Ir(hfac)(CO)2 adsorbed on Ir(111) precovered with 11.2 Al per nm², 1.61 nm² cell, hfac: hexafluoroacetylacetonate / RPBE//rev-vdW-DF2 (remark: the same calculation in rev-vdW-DF2 missed its lab check on clean surfaces; the surface itself rearranges; it may split as it lands; the search may have missed a lower arrangement of the layer; it binds differently on the clean surface) / ΔΔE_ads vs. clean surface (positive = weaker binding) -3.58 eV
HCOO adsorbed on Ru(101̄5) precovered with 1.2 chd per nm², 1.69 nm² cell, chd: 1,3-cyclohexadiene / r2SCAN+rVV10//rev-vdW-DF2 (remark: the same calculation in rev-vdW-DF2 missed its lab check on clean surfaces; the clean surface's cell may differ in width) / ΔΔE_ads vs. clean surface (positive = weaker binding) 0.21 eV
Rh(111) precovered with 6.4 CH₃/nm² and bearing adsorbed Rh(C₂H₄)₂(acac), 1.57 nm² cell, acac: acetylacetonate / r2SCAN+rVV10//rev-vdW-DF2 (remark: the same calculation in rev-vdW-DF2 missed its lab check on clean surfaces; it may split as it lands; the slab's lower magnetic state isn't used; it binds differently on the clean surface) / ΔΔE_ads vs. clean surface (positive = weaker binding) 2.08 eV
HI adsorbed on Mo(321) precovered with 5.4 I per nm², 1.11 nm² cell / optB88-vdW//rev-vdW-DF2 (remark: the same calculation in rev-vdW-DF2 missed its lab check on clean surfaces; it binds differently on the clean surface) / ΔΔE_ads vs. clean surface (positive = weaker binding) 0.64 eV
AlH(CH₃)₂ on Al-terminated Al₃Ti(110) with 3.6 preadsorbed CH₃CH(CH₃)O per nm², periodic surface cell of 1.4 square nanometres / rev-vdW-DF2 (remark: this method missed its lab check on clean surfaces; the layer rearranges into a higher form than its reference, and a lower one may exist; an adsorbed state may be short-lived; it binds differently on the clean surface) / ΔΔE_ads vs. clean surface (positive = weaker binding) 0.76 eV
SiHCl₂ on the Si-terminated tetragonal MoSi₂(112) surface at an initial Cl coverage of 8.1 atoms/nm², periodic surface cell of 1.24 square nanometres / rev-vdW-DF2 (remark: this method missed its lab check on clean surfaces; the surface itself rearranges; the layer rearranges into a lower form than its reference; an adsorbed state may be short-lived; the layer has a lower arrangement that the search missed; may include a further rebuilding of the surface) / ΔΔE_ads vs. clean surface (positive = weaker binding) 1.69 eV